Computed values

ωB97M-V/SMD//B3LYP-D4 run on aqueous etch step in which HF breaks the Si-O bond of the Al-silicate cluster SiF3-OAl(OH)2(H2O), 3 further explicit waters, etchant at 1 mol/L, associative path (remark: this method missed its lab check; includes the metal's uptake of water; the metal may hold too few waters; forms with a further bridge, which can be much lower, were left out) finished: electronic energy of the third intermediate relative to the separated reactants (adduct) = -111.3 kJ/mol, electronic energy of the fourth transition state relative to the separated reactants (H transfer) = -106.3 kJ/mol, electronic energy of the fourth intermediate relative to the separated reactants (adduct) = -119.7 kJ/mol, electronic energy of the fifth transition state relative to the separated reactants (Si-O breaks) = -77.7 kJ/mol, electronic energy of the product complex relative to the separated reactants = -92.4 kJ/mol